Calculated properties

TiNbWIr (F-43m) was studied in r2SCAN, where its interband ε2 (0.5 eV) equals 31, its interband ε2 (0.75 eV) equals 57, its interband ε2 (1 eV) equals 42, its interband ε2 (1.25 eV) equals 42, its interband ε2 (1.5 eV) equals 55 and its interband ε2 (2 eV) equals 42.
the Ti-Rh-Ga compound Ti6Rh7Ga16 (Fm-3m, cubic) was studied in r2SCAN, where its interband ε2 (3 eV) equals 11 and its interband ε2 (5 eV) equals 10.
Within r2SCAN, ScZrSi2 (scandium zirconium silicide) (Amm2, orthorhombic) is found to have an interband ε2 (3 eV) of 15 and an interband ε2 (5 eV) of 9.8.
Within r2SCAN, MnFe15 (Pm-3m) is found to have an interband ε2 (0.5 eV) of 81, an interband ε2 (0.75 eV) of 44, an interband ε2 (1 eV) of 42, an interband ε2 (1.25 eV) of 42, an interband ε2 (1.5 eV) of 33 and an interband ε2 (2 eV) of 19.
Within r2SCAN, the La-Pt-Cu compound La3PtCu3 (Imm2, orthorhombic) is found to have an interband ε2 (0.5 eV) of 81, an interband ε2 (0.75 eV) of 57, an interband ε2 (1 eV) of 45, an interband ε2 (1.25 eV) of 28, an interband ε2 (1.5 eV) of 19 and an interband ε2 (2 eV) of 11.
CaYCuZn (F-43m) was studied in r2SCAN, where its interband ε2 (3 eV) equals 9.1 and its interband ε2 (5 eV) equals 7.3.
MgRu2Si (magnesium ruthenium silicide) (Fm-3m, cubic) was studied in r2SCAN, where its interband ε2 (0.5 eV) equals 22, its interband ε2 (0.75 eV) equals 6.2, its interband ε2 (1 eV) equals 2.8, its interband ε2 (1.25 eV) equals 2.0, its interband ε2 (1.5 eV) equals 1.7 and its interband ε2 (2 eV) equals 3.0.
the Ba-In-Sn compound Ba2In2Sn3 (C2/m, monoclinic) was studied in r2SCAN, where its interband ε2 (0.5 eV) equals 51, its interband ε2 (0.75 eV) equals 44, its interband ε2 (1 eV) equals 33, its interband ε2 (1.25 eV) equals 29, its interband ε2 (1.5 eV) equals 29 and its interband ε2 (2 eV) equals 21.